Computed values

Bi3SbS4Te2 (space group Pm, No. 6) by HSE06+D3(BJ) → CBM effective mass 0.18 m_e
Bi2InO4F (space group C2/m) by TASK → CBM effective mass 0.51 m_e
Mg2BeHg3Se3Te3 (space group Cm) by HISS → CBM effective mass 0.12 m_e
scandium indium nitride (ScIn2N3) (space group P3m1, No. 156) by MGGAC → CBM effective mass 0.17 m_e